Simulation summary

1. Ca at the symmetric Σ7 [-111] tilt grain boundary on the (321) plane in bcc Mo, one solute per 0.93 nm² of GB, occupying the Mo site that is most compressed: r2SCAN (remark: this method missed its lab check) segregation energy from a substitutional site in bulk Mo (negative if bound) -0.05 eV